{"compound": "tetragonal AgBO2 (silver metaborate)", "space_group": "I-42d", "method": "HLE17", "mean electron mass [electron masses]": 0.49}
{"compound": "hexagonal AlCu", "space_group": "P6/mmm", "system": "uniaxially strained by +2.4% along [1-100]", "method": "SevenNet-0 (machine-learned potential)", "lowest optical phonon at the zone centre (negative if imaginary) [cm⁻¹]": -89.23}